Calculated properties

Cs$_2$Mg$_2$Br$_3$I$_3$ (space group Pm) | DFT-PBEsol | computed bandgap 3.49 eV
ε-FeSi (space group P2$_1$3), $\mathrm{Mn_{Fe}}$, 25% Mn | WC | total magnetic moment per cell 0.999 μ_B | maximum atom-resolved spin moment 0.588 μ_B